First-principles data

r2SCAN predicts that CsRbLiInH6 (P3m1) (-1.6% biaxial strain in the (0001) plane) (remark: without LO-TO splitting) has an ω<sub>max</sub>(Γ) of 1385 1/cm.
r2SCAN gives Ca<sub>3</sub>La<sub>3</sub>AlGa<sub>2</sub>Si<sub>3</sub> (C2) (remark: without LO-TO splitting) an ω<sub>max</sub>(Γ) of 334 1/cm.